{"formula": "nickel monogermanide", "sg": "P4/nmm", "case": "(110) in-plane biaxial strain of -4.5%", "xc": "HSE06", "remark": "without LO-TO splitting", "maximum zone-center phonon frequency (no LO-TO splitting) [cm⁻¹]": 358}
{"formula": "Ga4N2AsSb", "sg": "Pmm2", "xc": "r2SCAN", "mean atomic volume [Å^3/atom]": 18.1}
{"formula": "NaIn3P2Te2", "sg": "P-4m2", "xc": "HISS+SOC", "CBM effective mass [m0]": 0.14}
{"formula": "ScCd2", "sg": "P6/mmm", "xc": "r2SCAN", "softest optical mode frequency at q = 0 (negative if unstable) [cm⁻¹]": 61.13}
{"formula": "La2RuZn3", "sg": "R-3m", "xc": "SevenNet-0 (machine-learned potential)", "remark": "doubtful: it relaxed to a cell whose proportions differ from the given one's by over 8%", "mean atomic volume [Å^3/atom]": 20.5}
{"formula": "Na2HfBrI5", "sg": "I4mm", "xc": "PET-MAD-S 1.6 (machine-learned potential)", "softest optical mode frequency at q = 0 (negative if unstable) [cm⁻¹]": -29.00}
{"formula": "VNi", "sg": "P4/mmm", "xc": "PBEsol", "mean atomic volume [Å^3/atom]": 11.4}
{"formula": "CaGa2P2O7", "sg": "R32", "xc": "MACE-MPA-0 (machine-learned potential)", "mean atomic volume [Å^3/atom]": 15.4}
{"formula": "ordered AlP0.6Sb0.4", "sg": "Imm2", "xc": "PBEsol", "formation energy [eV/atom]": -0.35}
{"formula": "MgIn2ZnF6", "sg": "Fm-3m", "xc": "LDA", "mean atomic volume [Å^3/atom]": 13.2}
{"formula": "Sc2RhAu", "sg": "P4/mmm", "xc": "r2SCAN", "ρ [g/cc]": 9.007, "mean NN distance [angstrom]": 2.836, "a-axis lattice constant [angstrom]": 3.263, "unit cell dimension c [angstrom]": 6.750, "average Au-site bond length (14 nearest neighbors) [angstrom]": 3.075}
{"formula": "V2SiMoC4", "sg": "P3m1", "case": "(0001) in-plane biaxial strain of -1.5%", "xc": "SCAN+rVV10", "near-Fermi-level density of states (DOS, window half-width ≈ 0.2 eV) [states/eV per atom]": 0.430, "strain energy [meV atom⁻¹]": 5.694, "average in-plane normal stress (+ tensile, − compressive) [GPa]": -5.500}